Computed values

crystal & system & functional & remark & result \\
\hline
zircon (ZrSiO4) & (H_i–Al_Si) defect complex, charge +1, spin 1/2, about C1 symmetry, nucleus: O with 1 Al at 1.81 Å and 2 Zr at 2.23 to 2.34 Å, with the most spin & DFT-HSE06 & - & PAW-sphere p spin population of the atom 0.671 electrons \\
Ga vacancy near the interface of Si3N4 on the polar faces of Al0.25Ga0.75N & 5.8 Å into the Al0.25Ga0.75N from interface 1, the metal face, (0001), of Al0.25Ga0.75N against Si3N4, site bonded to 4 N & DFT-HSE06 & one site in one model; the defect moves or rebonds away from this site & total spin magnetic moment (q = +2) 1 Bohr magnetons; shortest N···N separation across the vacancy, charge state +2 1.43 angstrom; Hirshfeld spin moment of the N atom carrying the most spin, charge state +2 0.59 Bohr magnetons \\
tetragonal Hf0.5Zr0.5O2 (P42/nmc) whose cation sites are 3.12% Al and 3.12% Sc and whose O sites are 1.56% vacant for charge compensation & fully relaxed, single Hf15Zr15AlScO63 SQS & DFT-PBEsol & the same calculation in r2SCAN+rVV10 missed its lab check & energy relative to the polar orthorhombic Pca2_1 phase 19.1 meV per formula unit \\
amorphous In-Ga-O with In:Ga = 1:2 & O atom (neighbours Ga at 1.75 Å (which has 3 O), In at 2.15 Å (5 O), In at 2.26 Å (7 O); 2.79 Å from the defect) at an O vacancy (charge +2; the missing O was bonded to 2 Ga; nearest metals Ga at 2.2 Å, Ga at 2.7 Å, Ga at 2.9 Å, In at 3.4 Å and In at 3.5 Å) & LAK on r2SCAN geometries & such values missed their lab check; a learned potential made the glass & ¹⁷O QCC (C_Q) 6.57 MHz; electric-field-gradient (EFG) asymmetry η 0.55 \\
amorphous In-Ga-Zn-O (In:Ga:Zn = 1:4:1) & O atom (of a hydroxyl; neighbours Ga at 1.87 Å (which has 5 O), Ga at 1.98 Å (5 O); H at 0.964 Å; 0.96 Å from the defect) at interstitial H (charge +1; as a hydroxyl; nearest metals Ga at 2.5 Å, Ga at 2.5 Å, Ga at 2.8 Å, Ga at 2.8 Å and In at 3.0 Å) & r2SCAN ΔSCF & a learned potential made the glass; without the cell's charged background, about 0.2 eV higher per unit of positive charge & O 1s core-level binding energy shift relative to the O average in the defect-free film 1.43 eV \\
bare m-ZrO2(-111) surface & Si atom (bonded to 2 H and 2 N, and to O of the surface) of intact adsorbed SiH2(NHtBu)2, adsorbate coverage of 0.75 per nm² & r2SCAN on r2SCAN+rVV10 geometries & - & Bader charge on Si in the ground state 2.93 e; Si Bader charge (core-hole state, incl. hole charge) 2.50 e; Bader electron gain ΔN of the adsorbate in response to core ionization (overestimates the transferred charge) 0.32 \\
amorphous Ga-Zn oxide (Ga:Zn = 5:1) & mean spectrum of 8 random O atoms, defect-free, quenched sample 4, 1 eV broadening, energy scale calibrated to ZnO's measured peak & r2SCAN with half a core hole & not checked against measurements; a learned potential made the glass & height of the only peak in the O K-edge absorption cross-section 1.10 Mb \\
unsupported 6-cation-layer Hf0.5Zr0.5O2 (100) slab cleaved from the antipolar Pbca phase & indexed with a = 10.0 Å, b = 5.2 Å, c = 5.1 Å, alternating Hf/Zr layers, coverage of 1 NH3 per 27 Å² surface cell on each side & r2SCAN+rVV10 & not checked against measurements; sensitive to the arrangement of H & unsigned vacuum potential jump ΔV_vac between opposite faces 0.02 eV \\
reaction Rh(CH2CHCH2)(CO)2* → Rh(CO)2* + CH2CHCH2* on Si-terminated MnP-type RhSi(011) (axes b < a < c) precovered with 12.6 H per nm² & periodic surface cell of 1.58 square nanometres & harmonic transition-state theory on rev-vdW-DF2 & this method missed its lab check on clean surfaces' barriers; the layer rearranges into a higher form than its reference, and a lower one may exist; the surface itself rearranges; only an estimate, as no saddle converged; may be too fast, as any rise to the separated fragments isn't counted & log10 of the forward rate constant in s⁻¹ at 200 °C 8.8; log10 of the forward rate constant in s⁻¹ at 300 °C 9.8; log10 of the forward rate constant in s⁻¹ at 400 °C 10.4 \\
TaBr5 on Al-terminated Al3Ta(110) with 17.9 Ta atoms per nm² preadsorbed & periodic surface cell of 1.4 square nanometres & rev-vdW-DF2 & an adsorbed state may be short-lived; it may split as it lands & minimum Ta-Ta bond length between adsorbate and surface 2.76 angstrom; smallest bond length between Br of the adsorbate and Ta of the surface 2.58 angstrom; r_max(Ta–Br), adsorbate-internal bonds 2.79 angstrom \\
amorphous Ga-Zn-O with Ga:Zn = 1:2 & Zn atom (with a share of the trapped electrons; neighbours O at 1.93, 2.03 and 2.07 Å; nearest metal Zn at 2.40 Å; 1.83 Å from the defect) at an O vacancy (charge 0; the missing O was bonded to 1 Ga and 3 Zn; nearest metals Zn at 1.7 Å, Zn at 1.8 Å, Zn at 1.9 Å, Ga at 3.0 Å and Zn at 3.2 Å) & r2SCAN ΔSCF & not checked against measurements; a learned potential made the glass; includes a lasting rearrangement of the glass & Zn 2p core-level binding energy shift relative to the Zn average in the defect-free film -0.15 eV \\
slab model of the orthorhombic Pca21 HfO2 (011) surface (free-standing, 8 cation layers) & polarization along c, fluorine substituted for oxygen 2:1 on both surfaces, 3 O replaced per surface per 37 Å² cell & r2SCAN+rVV10 & not checked against measurements & deviation of the cation interplanar spacing d_1,2 from its bulk value (planes indexed from the surface with positive polarization charge) -11.0 %; deviation of the cation interplanar spacing d_2,3 from its bulk value (planes indexed from the surface with positive polarization charge) 8.1 %; deviation of the cation interplanar spacing d_3,4 from its bulk value (planes indexed from the surface with positive polarization charge) 1.8 %; deviation of the cation interplanar spacing d_4,5 from its bulk value (planes indexed from the surface with positive polarization charge) 1.2 %; deviation of the cation interplanar spacing d_5,6 from its bulk value (planes indexed from the surface with positive polarization charge) -0.5 %; deviation of the cation interplanar spacing d_6,7 from its bulk value (planes indexed from the surface with positive polarization charge) 10.4 % \\